Calculated properties

Calculations on an O atom (bonded to 1 In and 2 Zn; 2.53 Å from the defect) at interstitial H (charge -1; as a hydroxyl; nearest metals Zn at 2.4 Å, Ga at 2.6 Å, In at 2.6 Å, In at 2.9 Å and Zn at 3.2 Å) in a-InGaZnO₄ with r2SCAN (remark: such values missed their lab check; a learned potential made the glass; it may ionize in a larger cell; metals trap two of the electrons, and in HSE06 such forms are almost never as stable as charge +1; includes a lasting rearrangement of the glass) yield a C_Q (e²qQ/h) of ¹⁷O of 5.49 MHz and an EFG tensor asymmetry of 0.30.